{"formula": "CsRbLa2Th2Ti2O12", "sg": "Pmma", "xc": "r2SCAN", "shear modulus [GPa]": 43, "E [GPa]": 109}
{"formula": "monoclinic Cs4Ni2STe5", "sg": "#6", "xc": "r²SCAN+rVV10", "bulk modulus B0 [GPa]": 21}
{"formula": "α-zinc molybdate", "xc": "r2SCAN", "calculated density [g/cm^3]": 4.34, "energy above the lowest-energy combination of other phases [meV atom⁻¹]": -24, "E_coh [eV atom⁻¹]": 5.06, "experiment": "density 4.34 g/cm³"}
{"formula": "orthorhombic Bi2NiSm5", "sg": "#55", "case": "(201) slab, non-spin-polarized", "xc": "r2SCAN", "surface energy per unit area [J m-2]": 0.87}
{"formula": "tetragonal GeN4SiZn2", "sg": "#82", "xc": "r2SCAN", "calculated density [g/cm^3]": 5.53, "energy above the lowest-energy combination of other phases [meV atom⁻¹]": 10, "E_coh [eV atom⁻¹]": 4.45}
{"formula": "triclinic InMg11S4Se8", "sg": "#1", "case": "non-spin-polarized", "xc": "HSEsol", "volume per atom [A^3/atom]": 25.0}
{"formula": "tetragonal GaNaO6Si2", "sg": "#88", "xc": "r2SCAN", "E_form [eV atom⁻¹]": -2.65}
{"formula": "In5Al7N7", "sg": "P3m1", "xc": "r2SCAN", "E_form [eV atom⁻¹]": -1.15}
{"formula": "LiCd4Zn6InS12", "sg": "P2/m", "case": "(001) surface", "xc": "r²SCAN+rVV10", "depth of the valence band maximum below the vacuum level in semilocal DFT [eV]": 6.85, "electron affinity χ from a semilocal functional [eV]": 5.04}
{"formula": "orthorhombic FeGa3Ni8", "sg": "#71", "xc": "r2SCAN", "calculated density [g/cm^3]": 9.04, "energy above the lowest-energy combination of other phases [meV atom⁻¹]": 24, "E_coh [eV atom⁻¹]": 4.46, "density of states at the Fermi energy [per eV per atom]": 0.48}
{"formula": "monoclinic calcium metasilicate", "sg": "#15", "xc": "r2SCAN", "calculated energy band gap [eV]": 5.53}
{"formula": "orthorhombic Li2Se3Si", "sg": "#36", "xc": "r²SCAN+rVV10", "calculated density [g/cm^3]": 3.38, "energy above the lowest-energy combination of other phases [meV atom⁻¹]": 17, "E_coh [eV atom⁻¹]": 3.67}
{"formula": "Tl2Rh2O7", "sg": "Fd-3m", "case": "(111) surface, slab: large", "xc": "r2SCAN", "E_ads of OH (r2SCAN) [eV]": 0.45, "E_ads of OOH (r2SCAN) [eV]": 3.39, "E_ads(OH) − E_ads(OOH) (r2SCAN) [eV]": -2.94}
{"formula": "monoclinic FeMn2Nb2Si", "sg": "#12", "xc": "r2SCAN", "bulk modulus B0 [GPa]": 187}
{"formula": "Ni2BeSi", "sg": "P21", "xc": "r2SCAN", "calculated density [g/cm^3]": 6.42, "energy above the lowest-energy combination of other phases [meV atom⁻¹]": -22, "E_coh [eV atom⁻¹]": 4.96, "density of states at the Fermi energy [per eV per atom]": 0.25}
{"formula": "orthorhombic I3InZn", "sg": "#51", "xc": "r²SCAN+rVV10", "net magnetization [μB/atom]": 0.00}
{"formula": "monoclinic O4PbTh", "sg": "#4", "xc": "HSE06+D3", "calculated lowest direct bandgap [eV]": 2.58, "calculated SOC-corrected band gap [eV]": 2.49, "calculated density [g/cm^3]": 10.03, "energy above the lowest-energy combination of other phases [meV atom⁻¹]": 50}
{"formula": "orthorhombic CuNbSi", "sg": "#63", "xc": "r2SCAN", "E_form [eV atom⁻¹]": -0.15}
{"formula": "tetragonal Ge6Ir8PbSi2Sr2Th", "sg": "#99", "xc": "r2SCAN", "shear modulus [GPa]": 75, "E [GPa]": 186}
{"formula": "Ga2TiO5", "sg": "Cmcm", "xc": "HSE06", "calculated lowest direct bandgap [eV]": 4.78, "calculated SOC-corrected band gap [eV]": 4.68, "calculated density [g/cm^3]": 5.02, "energy above the lowest-energy combination of other phases [meV atom⁻¹]": 40}
{"formula": "triclinic As6GdIn17Se36", "sg": "#1", "xc": "r²SCAN+rVV10", "remark": "the magnetic order is undecided", "net magnetization [μB/atom]": 0.12}
{"formula": "RbCuTiO3", "sg": "Cmcm", "case": "(010) surface", "xc": "HSE06, as a correction to r²SCAN+rVV10", "ionization energy I from DFT-HSE06 [eV]": 3.06, "electron affinity χ of the lowest-energy surface calculated with HSE06 [eV]": 0.26}
{"formula": "monoclinic Be13Se15", "sg": "#8", "xc": "HSE06", "calculated energy band gap [eV]": 1.20}
{"formula": "orthorhombic S2SnZn", "sg": "#62", "xc": "HSE06+D3", "volume per atom [A^3/atom]": 21.6}